DFT results

1. ZrHfN₂ in P4/mmm, No. 123, at the lattice parameters of ZrTiN₂: GGA-PBE density of electronic states g(E) within roughly 0.2 eV on either side of the Fermi level 0.291 states/eV per atom, average band velocity magnitude at EF 10.51 10⁵ m/s, Hill shear modulus 187.0 GPa, E_Hill 477.7 GPa, C11 589.9 GPa, C12 317.8 GPa
2. NiAuSn₆Bi₂ in P2, No. 3: GGA-PBEsol (remark: doubtful) density of electronic states g(E) within roughly 0.2 eV on either side of the Fermi level 0.410 states/eV per atom
3. Pt₂Cu₃ in R3̄m, No. 166, (112̄0)-plane biaxial strain: -1%: GGA-PBE density of electronic states g(E) within roughly 0.2 eV on either side of the Fermi level 0.481 states/eV per atom, strain-induced change in total energy 3.624 meV per atom
4. A15 Nb₃Au, uniaxial [111] strain of -1%: GGA-PBEsol (remark: doubtful: the average over energy may be far from the value at the Fermi level itself, and can even change the other way) density of electronic states g(E) within roughly 0.2 eV on either side of the Fermi level 1.376 states/eV per atom